First-principles data

## CuPdSc2 (Fm-3m)
vdW-DF3-opt1 results
D(E) averaged from about 0.2 eV below to about 0.2 eV above E_F: 0.735 states/eV per atom
avg. Fermi velocity v_F: 4.848 10⁵ m/s
Voigt–Reuss–Hill shear modulus: 40.07 GPa
E_VRH: 107.5 GPa
elastic modulus C11: 152.9 GPa
elastic modulus C12: 92.30 GPa